{"formula": "C17H19ClN2O3", "sg": "C2, no. 5", "xc": "r2SCAN+rVV10", "C44 [GPa]": 7.3, "C55 [GPa]": 12.8, "C66 [GPa]": 4.4, "C15 [GPa]": -4.0, "C25 [GPa]": -3.5, "C35 [GPa]": -7.4}
{"formula": "GaIrPdSnSr", "sg": "P4/nmm, no. 129", "xc": "DFT (r2SCAN)", "σ_abs/V for a small spherical nanoparticle in water at λ = 400–700 nm [μm²/μm³]": 25, "σ_abs/V for a small spherical nanoparticle in water at λ = 700–1350 nm [μm²/μm³]": 6.5}